| Formula | Functional | Shortest bond from adsorbate Al to surface Ta [Å] | Shortest bond from adsorbate Al to surface Al [Å] | Shortest bond from adsorbate Br to surface Al [Å] | Al-Br bond length within the adsorbate [Å] | Al-C bond length within the adsorbate [Å] | Longest C-C bond length within the adsorbate [Å] |
|---|---|---|---|---|---|---|---|
| adsorbed Al(CH3CH(CH2)CH3)Br on Al3Ta(110) with Al termination | rev-vdW-DF2 | 2.69 | 2.84 | 2.60 | 2.52 | 1.99 | 1.54 |